First-principles data

Crystal & Symmetry & Functional & Computed band gap [eV] \\
\hline
tetragonal Co2 Ge2 K1 & I4/mmm & r2SCAN meta-GGA & 0.00 \\
cubic As1 Ca3 Cl3 & Pm-3m & evGW0 & 4.05 \\